At the transition-state theory on rev-vdW-DF2//r²SCAN+rVV10 level, the reaction SiMe2(C2H4CF3)(NMe2) → C7H15F3NSi* + H* (by C-H scission; SiMe2(C2H4CF3)(NMe2) = (dimethylamino)dimethyl(3,3,3-trifluoropropyl)silane) on clean (0001) facet of Ru (surface cell area 1.01 nm², p = 10 Pa) (remark: this method missed its lab check on sticking probabilities; assumes that the H is carried off; crowded by its periodic images) shows a log₁₀ of the net reaction rate per surface site (s⁻¹) at 150 °C, side reactions ignored of 4.3, a log₁₀ of the net reaction rate per surface site (s⁻¹) at 250 °C, side reactions ignored of 4.2, a log₁₀ of the net reaction rate per surface site (s⁻¹) at 350 °C, side reactions ignored of 4.0 and a log₁₀ of the net reaction rate per surface site (s⁻¹) at 450 °C, side reactions ignored of 3.4.
At the transition-state theory on rev-vdW-DF2//r²SCAN+rVV10 level, the reaction MoO2Cl2 → MoO2Cl* + Cl* at a full inhibitor layer of (dimethylamino)trimethylsilane (bound by SiMe3(NMe2) → SiC5H14N* + ½ H2; 2.0 per nm²) on clean (110) facet of Mo (surface cell area 1.54 nm², p = 10 Pa) (remark: not checked against measurements; an upper limit; the inhibitors move aside, over an unknown barrier; with estimated vibrations) shows a log₁₀ of the net reaction rate per surface site (s⁻¹) at 250 °C, side reactions ignored of 4.2, a log₁₀ of the net reaction rate per surface site (s⁻¹) at 400 °C, side reactions ignored of 4.2 and a log₁₀ of the net reaction rate per surface site (s⁻¹) at 550 °C, side reactions ignored of 4.1.
At the transition-state theory on HSE06-D3(BJ)//r²SCAN+rVV10 level, the reaction [C5H7O2]* + HfCp2Cl2 → Cl* + [C5H7O2]Hf(C5H5)2Cl* (HfCp2Cl2 = dichlorobis(cyclopentadienyl)hafnium) at a full inhibitor layer of acetylacetone (enol) (bound by Hacac + OH* → C5H7O2* + H2O; 3.3 per nm²) on amorphous HfO2 with 6.7 OH per nm² (1.19 nm² cell, gas at 10 Pa) (remark: not checked against measurements; from a constrained structure, not a true saddle; one patch of a glass that a learned potential made; the product can fall back, so it assumes a further step that takes 1 s; with estimated vibrations) shows a log₁₀ of the net reaction rate per surface site (s⁻¹) at 150 °C, side reactions ignored of -18.4, a log₁₀ of the net reaction rate per surface site (s⁻¹) at 250 °C, side reactions ignored of -15.0 and a log₁₀ of the net reaction rate per surface site (s⁻¹) at 350 °C, side reactions ignored of -13.7.
At the transition-state theory on optB88-vdW//r²SCAN+rVV10 level, the reaction O-H* + MoO2Cl2 → O-MoO2Cl* + HCl at a full inhibitor layer of acetylacetone (enol) (bound by Hacac → C5H7O2* + H*; 0.7 per nm²) on amorphous SiO$_2$ surface bearing 4.1 OH groups per nm² (surface cell area 1.45 nm², p = 10 Pa) (remark: not checked against measurements; one patch of a glass that a learned potential made; the slab has a lower form; with estimated vibrations) shows a log₁₀ of the net reaction rate per surface site (s⁻¹) at 250 °C, side reactions ignored of 1.9, a log₁₀ of the net reaction rate per surface site (s⁻¹) at 400 °C, side reactions ignored of 1.4 and a log₁₀ of the net reaction rate per surface site (s⁻¹) at 550 °C, side reactions ignored of 1.1.
At the transition-state theory on HSE06-D3(BJ)//r²SCAN+rVV10 level, the reaction SiMe2(tBu)(NMe2) → SiMe2(tBu)* + NMe2* (SiMe2(tBu)(NMe2) = (tert-butyl)(dimethylamino)dimethylsilane) on amorphous Al$_2$O$_3$ surface bearing 7.2 OH groups per nm² (surface cell area 1.11 nm², p = 10 Pa) (remark: r2SCAN+rVV10 missed its lab check on sticking probabilities; a lower path may exist; one patch of a glass that a learned potential made; other bonds change too; the slab has a lower form; with estimated vibrations) shows a log₁₀ of the net reaction rate per surface site (s⁻¹) at 150 °C, side reactions ignored of -18.9, a log₁₀ of the net reaction rate per surface site (s⁻¹) at 250 °C, side reactions ignored of -16.1, a log₁₀ of the net reaction rate per surface site (s⁻¹) at 350 °C, side reactions ignored of -14.1 and a log₁₀ of the net reaction rate per surface site (s⁻¹) at 450 °C, side reactions ignored of -12.7.
At the transition-state theory on rev-vdW-DF2//r²SCAN+rVV10 level, the reaction CHO2* + H* → HCOOH at a full inhibitor layer of HCOOH (bound by HCOOH + NH2* → CHO2* + NH3; 4.3 per nm²) on amorphous Si$_3$N$_4$ with surface densities of 4.3 NH$_2$ and 4.3 NH per nm² (A = 1.16 nm² per cell) (remark: r2SCAN+rVV10 missed its lab check on layers' densities and losses; its edge-sharing tetrahedra may be unusually reactive; no saddle was found; one patch of a glass that a learned potential made; the loss may only thin the layer; the slab has a lower form; with estimated vibrations) shows a log₁₀ of the net reaction rate per surface site (s⁻¹) at 150 °C, side reactions ignored of -34.7, a log₁₀ of the net reaction rate per surface site (s⁻¹) at 250 °C, side reactions ignored of -24.9, a log₁₀ of the net reaction rate per surface site (s⁻¹) at 350 °C, side reactions ignored of -18.2 and a log₁₀ of the net reaction rate per surface site (s⁻¹) at 450 °C, side reactions ignored of -13.5.
According to transition-state theory on rev-vdW-DF2//r²SCAN+rVV10, the reaction MoOCl4 → MoOCl3* + Cl* at a full inhibitor layer of butanal (bound by butanal → C4H7O* + ½ H2; 4.0 per nm²), less one molecule per cell, on bare W(110) (1.48 nm² cell, gas at 10 Pa) (remark: not checked against measurements; from a constrained structure, not a true saddle; the inhibitors move aside, over an unknown barrier; the product can fall back, so it assumes a further step that takes 1 s; with estimated vibrations) has a log₁₀ of the net reaction rate per surface site (s⁻¹) at 250 °C, side reactions ignored of 1.4, a log₁₀ of the net reaction rate per surface site (s⁻¹) at 400 °C, side reactions ignored of 1.1 and a log₁₀ of the net reaction rate per surface site (s⁻¹) at 550 °C, side reactions ignored of 0.9.
At the transition-state theory on HSE06-D3(BJ)//r²SCAN+rVV10 level, the reaction SiMe3(NMe2) → SiMe3* + NMe2* (SiMe3(NMe2) = (dimethylamino)trimethylsilane) on hydroxyl-covered wurtzite ZnO(0001) (bridging OH coverage 5.6 nm⁻²) (surface cell area 1.08 nm², p = 10 Pa) (remark: r2SCAN+rVV10 missed its lab check on sticking probabilities; includes a rearrangement of the surface; other bonds change too; the polar slab has an unscreened field; the product can fall back, so it assumes a further step that takes 1 s; the saddle may be that of another motion) shows a log₁₀ of the net reaction rate per surface site (s⁻¹) at 150 °C, side reactions ignored of 0.7, a log₁₀ of the net reaction rate per surface site (s⁻¹) at 250 °C, side reactions ignored of -0.1, a log₁₀ of the net reaction rate per surface site (s⁻¹) at 350 °C, side reactions ignored of -0.6 and a log₁₀ of the net reaction rate per surface site (s⁻¹) at 450 °C, side reactions ignored of -2.0.
According to transition-state theory on r²SCAN+rVV10, the reaction [C5H7O2]* + Ru(EtCp)2 → EtCp* + [C5H7O2]Ru(EtCp)* (Ru(EtCp)2 = bis(ethylcyclopentadienyl)ruthenium) at a full inhibitor layer of acetylacetone (enol) (bound by Hacac → C5H7O2* + ½ H2; 3.4 per nm²), less one molecule per cell, on bare (100) face of TiN (surface cell area 1.78 nm², p = 10 Pa) (remark: not checked against measurements; a structure isn't fully relaxed; from a constrained structure, not a true saddle; its electronic state is in doubt; the final products' energy is unknown; with estimated vibrations) has a log₁₀ of the net reaction rate per surface site (s⁻¹) at 150 °C, side reactions ignored of -48.6, a log₁₀ of the net reaction rate per surface site (s⁻¹) at 250 °C, side reactions ignored of -39.5 and a log₁₀ of the net reaction rate per surface site (s⁻¹) at 350 °C, side reactions ignored of -33.3.
According to transition-state theory on r²SCAN+rVV10, the reaction RuO4 → RuO3* + O* at a full inhibitor layer of pivalic acid (bound by tBuCOOH → C5H9O2* + ½ H2; 3.4 per nm²) on clean (111) facet of Cu (surface cell area 1.48 nm², p = 10 Pa) (remark: not checked against measurements; from a constrained structure, not a true saddle; the inhibitors move aside, over an unknown barrier; the product can fall back, so it assumes a further step that takes 1 s; with estimated vibrations) has a log₁₀ of the net reaction rate per surface site (s⁻¹) at 150 °C, side reactions ignored of -5.2, a log₁₀ of the net reaction rate per surface site (s⁻¹) at 250 °C, side reactions ignored of -4.1 and a log₁₀ of the net reaction rate per surface site (s⁻¹) at 350 °C, side reactions ignored of -3.3.